RPA@r2SCAN run on Zr₂SeS [Pc] finished: formation energy referenced to the I41md phases of ZrS and ZrSe = 32.47 meV atom⁻¹
DFT-PBEsol run on TiRu2Ge [Fm-3m] finished: DOS within ~0.4 eV of EF = 0.150 states/eV per atom
DFT-HSE06 run on ScGa₄Al₃N₈ [Cm], point defect V(Ga)× (site 4 of 4), 32-atom cell (remark: doubtful) finished: calculated electronic gap between occupied and empty levels = 0.398 eV
DFT-r2SCAN run on LaCoGe₃ (100) surface [I4mm], 8.6 Å film finished: calculated bandgap energy = 0.00 eV [observed: bulk LaCoGe3 (I4mm): band gap 0 eV (a metal, no gap)]
SevenNet-l3i5 (machine-learned potential) run on NbMnPd₁₄ [P4/mmm], point defect Ag(Pd) (site 1 of 5), 1 in 28 finished: ΔE_sub = -0.22 eV
BEEF-vdW run on Mg4Pt5Al [P4/mmm], In substituting for Al, 1 in 4 finished: DOS within ~0.4 eV of EF = 0.251 states/eV per atom
HISS run on CsTeSe3 [P21/c], (001) surface, 13.1 Å film finished: valence band maximum below the vacuum level = 4.42 eV
MS-PBEl run on NbCo₂Al₃ (110) surface [P4/mmm], 8.0 Å film finished: WF = 4.45 eV
DFT-r2SCAN run on FePt₂ (001) surface [I4/mmm], 11.3 Å film finished: DOS within ~0.2 eV of EF = 0.613 states/eV per atom, spin polarisation near the Fermi level = -40.28 %, largest atomic spin magnetic moment = 3.385 μ_B
DFT-PBEsol run on ScPdSi (001) surface [Pnma], 11.2 Å film finished: WF = 3.49 eV
rev-vdW-DF2 run on Ti₅Ge₃ [P6₃/mcm], point defect Y(Ti) (15-fold site), 1 in 20 finished: DOS within ~0.4 eV of EF = 0.743 states/eV per atom
DFT (LDA) run on Ni₃CuAl₄ [Im-3m], point defect Zn(Al), 1 in 16 (remark: doubtful: it includes the strain energy of another functional's geometry) finished: ΔE_sub = 0.68 eV